Calculated properties

the fragmentation pathway [InBr2I]⁺ → InBr2 + [I]⁺ (gas phase) was studied in ωB97M-V//ωB97X-D3(BJ) (remark: not checked against measurements), where its energy of dissociation at 0 K equals 3.16 eV.

the gas-phase dissociation B(O)Me⁺ → BMe + O⁺ was studied in ωB97M-V//ωB97X-D3(BJ) (remark: not checked against measurements; unsure, as CCSD(T) disagrees), where its energy of dissociation at 0 K equals 11.02 eV.